First-principles data

According to r2SCAN+rVV10, monoclinic CuGeSe3 (space group P21/m, No. 11) has a C_abs/V of a small sphere in water (400–700 nm) of 13 μm²/μm³ and a C_abs/V of a small sphere in water (700–1350 nm) of 6.9 μm²/μm³.
According to r2SCAN, TiIr (space group Pm-3m) has a C_abs/V of a small sphere in water (400–700 nm) of 9.1 μm²/μm³ and a C_abs/V of a small sphere in water (700–1350 nm) of 7.3 μm²/μm³.
At the r2SCAN level, tetragonal La2IrPdC (space group P4/mmm, No. 123) shows a C_abs/V of a small sphere in water (400–700 nm) of 20 μm²/μm³ and a C_abs/V of a small sphere in water (700–1350 nm) of 5.5 μm²/μm³.
At the r2SCAN level, tetragonal Y2Ru5SiB2 (space group P4/mbm, No. 127) shows a C_abs/V of a small sphere in water (400–700 nm) of 13 μm²/μm³ and a C_abs/V of a small sphere in water (700–1350 nm) of 7.5 μm²/μm³.
At the r2SCAN level, orthorhombic BaNi2Ge (space group Pmmn, No. 59) shows a C_abs/V of a small sphere in water (400–700 nm) of 23 μm²/μm³ and a C_abs/V of a small sphere in water (700–1350 nm) of 5.2 μm²/μm³.
At the r2SCAN level, trigonal Sc3Au4Zn2In2 (space group P-3m1, No. 164) shows a C_abs/V of a small sphere in water (400–700 nm) of 18 μm²/μm³ and a C_abs/V of a small sphere in water (700–1350 nm) of 4.9 μm²/μm³.
At the r2SCAN level, tetragonal NaAlSi (space group P4/nmm, No. 129) shows a C_abs/V of a small sphere in water (400–700 nm) of 2.7 μm²/μm³ and a C_abs/V of a small sphere in water (700–1350 nm) of 1.1 μm²/μm³.
According to r2SCAN, SrCu2Sn2 (space group C2/m) has a C_abs/V of a small sphere in water (400–700 nm) of 16 μm²/μm³ and a C_abs/V of a small sphere in water (700–1350 nm) of 8.2 μm²/μm³.
At the r2SCAN level, orthorhombic SrAu5In2 (space group Immm, No. 71) shows a C_abs/V of a small sphere in water (400–700 nm) of 22 μm²/μm³ and a C_abs/V of a small sphere in water (700–1350 nm) of 3.9 μm²/μm³.
At the r2SCAN level, SrMg7Zn5 (space group Imm2) shows a C_abs/V of a small sphere in water (400–700 nm) of 9.8 μm²/μm³ and a C_abs/V of a small sphere in water (700–1350 nm) of 2.4 μm²/μm³.
According to r2SCAN, orthorhombic ZrCuAg2 (space group Pmm2, No. 25) has a C_abs/V of a small sphere in water (400–700 nm) of 24 μm²/μm³ and a C_abs/V of a small sphere in water (700–1350 nm) of 3.7 μm²/μm³.
At the r2SCAN level, monoclinic Hf6Ni2N (space group C2/m, No. 12) shows a C_abs/V of a small sphere in water (400–700 nm) of 17 μm²/μm³ and a C_abs/V of a small sphere in water (700–1350 nm) of 5.0 μm²/μm³.
According to r2SCAN, Sc3RuB7 (space group Cmcm) has a C_abs/V of a small sphere in water (400–700 nm) of 12 μm²/μm³ and a C_abs/V of a small sphere in water (700–1350 nm) of 5.2 μm²/μm³.
At the r2SCAN+rVV10 level, tetragonal Ta2S (space group P4/nmm, No. 129) shows a C_abs/V of a small sphere in water (400–700 nm) of 16 μm²/μm³ and a C_abs/V of a small sphere in water (700–1350 nm) of 4.4 μm²/μm³.
According to r2SCAN, SrMgRh2Ga2 (space group P-3m1) has a C_abs/V of a small sphere in water (400–700 nm) of 25 μm²/μm³ and a C_abs/V of a small sphere in water (700–1350 nm) of 4.9 μm²/μm³.
According to r2SCAN, cubic HfAuZn2 (space group F-43m, No. 216) has a C_abs/V of a small sphere in water (400–700 nm) of 15 μm²/μm³ and a C_abs/V of a small sphere in water (700–1350 nm) of 5.0 μm²/μm³.
According to r2SCAN, cubic La12GeSi6 (space group Im-3, No. 204) has a C_abs/V of a small sphere in water (400–700 nm) of 17 μm²/μm³ and a C_abs/V of a small sphere in water (700–1350 nm) of 4.5 μm²/μm³.
At the r2SCAN level, monoclinic NbPd2Pt3 (space group P21/m, No. 11) shows a C_abs/V of a small sphere in water (400–700 nm) of 8.4 μm²/μm³ and a C_abs/V of a small sphere in water (700–1350 nm) of 3.1 μm²/μm³.
According to r2SCAN, rhombohedral CoPt2Cu (space group R-3m, No. 166) has a C_abs/V of a small sphere in water (400–700 nm) of 15 μm²/μm³ and a C_abs/V of a small sphere in water (700–1350 nm) of 3.2 μm²/μm³.
According to r2SCAN, orthorhombic YCuAl (space group Pnma, No. 62) has a C_abs/V of a small sphere in water (400–700 nm) of 23 μm²/μm³ and a C_abs/V of a small sphere in water (700–1350 nm) of 5.7 μm²/μm³.
According to r2SCAN, orthorhombic Ta14WIr (space group Cmmm, No. 65) has a C_abs/V of a small sphere in water (400–700 nm) of 14 μm²/μm³ and a C_abs/V of a small sphere in water (700–1350 nm) of 4.9 μm²/μm³.
At the r2SCAN level, hexagonal YRh6Si4 (space group P-6m2, No. 187) shows a C_abs/V of a small sphere in water (400–700 nm) of 14 μm²/μm³ and a C_abs/V of a small sphere in water (700–1350 nm) of 4.3 μm²/μm³.
According to r2SCAN, cubic WMnRu2 (space group Fm-3m, No. 225) has a C_abs/V of a small sphere in water (400–700 nm) of 5.7 μm²/μm³ and a C_abs/V of a small sphere in water (700–1350 nm) of 2.6 μm²/μm³.
At the r2SCAN level, tetragonal La2PdPt3As4 (space group P-4m2, No. 115) shows a C_abs/V of a small sphere in water (400–700 nm) of 16 μm²/μm³ and a C_abs/V of a small sphere in water (700–1350 nm) of 7.6 μm²/μm³.
At the r2SCAN level, triclinic CaAs2P (space group P-1, No. 2) shows a C_abs/V of a small sphere in water (400–700 nm) of 6.4 μm²/μm³ and a C_abs/V of a small sphere in water (700–1350 nm) of 1.3 μm²/μm³.
According to r2SCAN, AgS2 (space group P2/c) has a C_abs/V of a small sphere in water (400–700 nm) of 17 μm²/μm³ and a C_abs/V of a small sphere in water (700–1350 nm) of 11 μm²/μm³.
According to r2SCAN, trigonal Ca2Y (space group P-3m1, No. 164) has a C_abs/V of a small sphere in water (400–700 nm) of 50 μm²/μm³ and a C_abs/V of a small sphere in water (700–1350 nm) of 7.6 μm²/μm³.
At the r2SCAN level, tetragonal Zr4IrPd (space group P4/mcc, No. 124) shows a C_abs/V of a small sphere in water (400–700 nm) of 16 μm²/μm³ and a C_abs/V of a small sphere in water (700–1350 nm) of 4.3 μm²/μm³.
According to r2SCAN, tetragonal Y3Al2 (space group P4/mbm, No. 127) has a C_abs/V of a small sphere in water (400–700 nm) of 26 μm²/μm³ and a C_abs/V of a small sphere in water (700–1350 nm) of 6.1 μm²/μm³.
At the r2SCAN level, orthorhombic SrPdZn2Al (space group Imm2, No. 44) shows a C_abs/V of a small sphere in water (400–700 nm) of 26 μm²/μm³ and a C_abs/V of a small sphere in water (700–1350 nm) of 3.2 μm²/μm³.
According to r2SCAN, triclinic Pt4Cu5Al (space group P-1, No. 2) has a C_abs/V of a small sphere in water (400–700 nm) of 17 μm²/μm³ and a C_abs/V of a small sphere in water (700–1350 nm) of 5.1 μm²/μm³.
At the r2SCAN level, orthorhombic ScZrGe2 (space group Amm2, No. 38) shows a C_abs/V of a small sphere in water (400–700 nm) of 13 μm²/μm³ and a C_abs/V of a small sphere in water (700–1350 nm) of 5.5 μm²/μm³.